## Al₇N₂P₅ (space group I4̄m2, no. 119)
LAK results
energy of formation: -0.8 eV per atom

## TiCoSi (space group Pnma, no. 62), under uniaxial strain of +2% in the [100] direction
LDA (VWN) results
density of states within about 0.4 eV of the Fermi level: 0.765 states/eV per atom